Formula	Space group	System	Theory	Remark	Result
Fe2Co2Ni	I4/mmm	-	r²SCAN + SOC	-	magnetocrystalline anisotropy energy per unit volume 0.52 MJ/m³; E_MAE 0.037 meV per magnetic atom; anisotropy field 0.60 T; hardness parameter κ 0.37; theoretical maximum energy product 751 kJ/m³
Cu2SiSeS2	Imm2, orthorhombic	Pm incorporated on the Cu sublattice	DFT-HSE06	further charges may be stable; 4f levels left out	charge-state transition level (2+/+) referenced to the VBM 0.87 eV; charge-state transition level (2+/+) under the CBM 0.40 eV; charge-state transition level (+/0) referenced to the VBM 0.95 eV; charge-state transition level (+/0) under the CBM 0.31 eV
GeS (germanium monosulfide)	Pmma, orthorhombic	-	r²SCAN+rVV10	-	germanium electric field gradient (EFG) asymmetry parameter 0.26
LaNbO4 (lanthanum niobate)	I41/a, tetragonal	Nb-on-La antisite defect	r²SCAN with HSE06 band edges	-	N_unpaired (q = -2) 2
NaCrPuO6	P21/c, monoclinic	-	DFT-r2SCAN	-	total spin moment M_spin with spin–orbit coupling (SOC) 2.87 μB per formula unit
YZrCo2	Amm2, orthorhombic	-	r²SCAN + SOC	-	magnetocrystalline anisotropy energy per unit volume 0.28 MJ/m³
Ba3AsN	C2/m, monoclinic	-	HSE06 + SOC	-	S (undoped, highest-σ direction, 900 K) 241 μV K⁻¹; Seebeck coeff. (intrinsic, 2nd most conductive direction, 900 K) -303 μV K⁻¹; zero-doping Seebeck coefficient at 900 K in the third most conductive principal direction -116 μV K⁻¹
TlMn3O8	C2/m, monoclinic	-	DFT-HSE06	-	largest sphere-integrated Mn moment magnitude 2.95 μB; largest sphere-integrated O moment magnitude 0.26 μB